At the CCSD(T)//ωB97X-D3(BJ) level, the gas-phase dissociative electron attachment e⁻ + Si(nPr)(OMe) → Si(nPr) + OCH3⁻ (remark: not checked against measurements) shows a reaction threshold energy from thermochemistry at 0 K of 3.19 eV.